Computed values

ordered MgSe0.5S0.5 (P4/mmm) (bands: hse06, direction: fastest, kelvin: 600, field: 100, length: 50) was studied in ensemble Monte Carlo (on r2SCAN's valleys corrected by HSE06), where its electron v_d at 100 kV/cm, 600 K equals 0.50 10⁷ cm/s, its mean electron energy ⟨E⟩ (F = 100 kV/cm, T = 600 K) equals 0.130 eV, its transient electron drift velocity averaged over the initial 50 nm at 100 kV/cm and 600 K equals 0.45 10⁷ cm/s and its electron mobility parallel to the electric field at 600 K (Monte Carlo) equals 51 cm2/V·s.